Calculated properties

CaMgAgInSe4 in I-4 / optB88-vdW / mixing energy relative to Mg2AgInSe4 and Ca2AgInSe4 in the I-42m structure: -3.187 meV/atom
Ge2 La1 Ni2 Ti1(11-20) in #164, 8.2 Å thick layer / TASK / N(E) within ~0.2 eV of EF: 0.746 states/eV per atom